Simulation summary

We ran r2SCAN on V3Mn4Ge in Pmmm and found that its bulk modulus B0 is 104 GPa. We ran r²SCAN+rVV10 shifted to the HSE06 gap on K2PaSe3 in C2/m and found that its refractive index at 589 nm normal to the ab plane is 2.12, its refractive index at 589 nm for light polarized along b is 2.22 and its real part of the refractive index for E ∥ a at 589 nm is 2.23. When NdB4 in P4/mbm is calculated with r2SCAN, the electronic density of states at the Fermi level N(EF) is 0.091 per eV per atom. When Ag2Hg7P8I6 in C2/m is calculated with r²SCAN+rVV10, the band-gap shift per unit pressure is 8.4 meV/GPa, the theoretical hydrostatic deformation potential of the gap (dE_g/dlnV) is -0.45 eV, the theoretical derivative of the smallest direct gap with respect to ln V is 0.61 eV and the K is 53.0 GPa.